{"formula": "Tl2Ge7S8", "sg": "P21/c", "xc": "vdW-DF3-opt2", "vacuum level difference across the freestanding monolayer [eV]": 0.00}
{"formula": "MoPo2", "sg": "P63/mmc", "xc": "r2SCAN+rVV10", "vacuum level difference across the freestanding monolayer [eV]": 0.00}
{"formula": "hexagonal molybdenum ditelluride", "xc": "r2SCAN+rVV10", "vacuum level difference across the freestanding monolayer [eV]": 0.00}